First-principles data

The (101) surface of Sc2Sb (P4/nmm) (3.7 Å film) was studied in HSE, where its density of states within about 0.2 eV of the Fermi level equals 0.843 states/eV per atom.